Simulation summary

crystal	symmetry	system	expt.	method	remark	result
MgPdCu	Ama2	-	-	r2SCAN	-	formation energy from the elements -0.46 eV atom⁻¹
monoclinic MnAlO₃(OH)	#6	(010) facet	-	r2SCAN+rVV10	-	surface energy σ 2.42 J/m2
orthorhombic MgMn₂Te₃	#36	-	-	r2SCAN+rVV10	-	calculated Eg 2.34 eV
(001)-oriented tetragonal Mn₅B₃ surface	#140	-	-	r2SCAN	-	WF 4.60 eV
Ti7Mn8In	Pm-3m	-	-	r2SCAN	-	largest site-resolved magnetic moment 2.97 μ_B; spontaneous magnetization 0.62 T; unsigned degree of spin polarisation at EF 51 %
triclinic CuGe₁₂Si₁₆P₃	#1	-	-	r2SCAN	-	volume per atom 20.7 Å3/atom
hexagonal Pt₃CuIn₂	#191	-	-	r2SCAN	-	shear modulus 43 GPa; E-modulus 118 GPa
InCrO3	R3c	-	-	r2SCAN	-	formation energy from the elements -2.09 eV atom⁻¹
monoclinic Sc₂S₃	#15	-	Sc2S3 (Fddd): density 2.91 g/cm³, cohesive energy 5.71 eV per atom (heats of formation)	r2SCAN+rVV10	-	density 2.95 g/cc; cohesive energy per atom 5.72 eV atom⁻¹
KHg4SbTe3	P-43m	-	-	r2SCAN+rVV10	-	density 7.26 g/cc; energy above the convex hull of competing phases 107 meV per atom; cohesive energy per atom 1.80 eV atom⁻¹; N(EF) 0.01 per eV per atom
orthorhombic ZnMn₂SiS₅	#20	-	-	r2SCAN+rVV10	-	formation energy from the elements -0.95 eV atom⁻¹
triclinic BaRh₂SiS₆	#1	-	-	r2SCAN	-	volume per atom 21.9 Å3/atom
orthorhombic Co₂O₃	#60	-	-	r2SCAN	-	volume per atom 8.2 Å3/atom
monoclinic NdCu₂O₄	#15	-	-	a study of an altermagnet's splitting in HSE06 (with r2SCAN's k-mesh correction)	from a coarse k-mesh	mean AM spin splitting at the HSE06 level 0.032 eV
GaNbO3	C2/m	-	-	r2SCAN	-	formation energy from the elements -2.31 eV atom⁻¹
orthorhombic Ba₂(AsO₄)F	#58	-	-	r2SCAN	-	volume per atom 17.4 Å3/atom
rhombohedral InGe₂	#166	-	-	r2SCAN	-	magnetic moment per atom 0.00 μB/atom
MnPd2Al2	I4mm	-	-	r2SCAN	-	largest site-resolved magnetic moment 3.86 μ_B; spontaneous magnetization 0.00 T; unsigned degree of spin polarisation at EF 0.00 %; magnetic energy difference ΔE = E_other − EFM (lowest-energy other order) -23 meV per magnetic atom
Ta2Se5	P21/m	no spin	-	r2SCAN+rVV10	-	volume per atom 22.9 Å3/atom
tetragonal ZnBeSi₂N₄	#82	-	-	r2SCAN	-	formation energy from the elements -1.13 eV atom⁻¹
alpha-Fe2O3	R-3c	-	saturation moment per atom 0.002 μB (α (hematite), in a saturating field, along perpendicular to [111], weak ferromagnetic moment of canted antiferromagnet)	HSE06	-	magnetic moment per atom 0.00 μB/atom
tetragonal BaTi₅GaN₂	#123	-	-	r2SCAN	-	volume per atom 18.4 Å3/atom
trigonal ZrTi₂C	#164	-	-	r2SCAN	-	formation energy from the elements -0.53 eV atom⁻¹
orthorhombic Y₅C₃P	#63	-	-	r2SCAN	-	volume per atom 19.3 Å3/atom
orthorhombic NaAlH₄	#74	-	-	r2SCAN	-	calculated Eg 4.90 eV
orthorhombic MoMn₂C	#20	double counting: fixed, bands: r2scan, kelvin: 600	-	r2SCAN+DMFT at 600 K with a fixed double counting, paramagnetic	-	DMFT gap in the paramagnetic phase 0.0 eV; max. long-lived local moment mz (DMFT, PM phase) 1.34 μ_B; maximum instantaneous local moment along a single axis (DMFT) 2.39 μ_B
monoclinic NiCoSnO₅	#9	-	-	r2SCAN+U+rVV10	-	density 6.32 g/cc; energy above the convex hull of competing phases 153 meV per atom
rhombohedral BaSiH₆	#166	-	-	r2SCAN	-	volume per atom 11.2 Å3/atom
monoclinic AgPt₂S₃	#12	-	-	G0W0@r2SCAN	-	minimum over k of Ec(k) − Ev(k) in r2SCAN-based G0W0 0.65 eV; lowest direct bandgap relative to the fundamental bandgap (one-shot GW from r2SCAN) 0.15 eV
orthorhombic NiInGe	#57	-	-	r2SCAN	-	density 7.94 g/cc; energy above the convex hull of competing phases 102 meV per atom; cohesive energy per atom 3.73 eV atom⁻¹; N(EF) 0.31 per eV per atom
orthorhombic SrLa₃Ni₂O₈	#38	-	-	r2SCAN+U	-	formation energy from the elements -2.87 eV atom⁻¹
trigonal V₄MnIr	#156	-	-	r2SCAN	-	magnetic moment per atom 0.02 μB/atom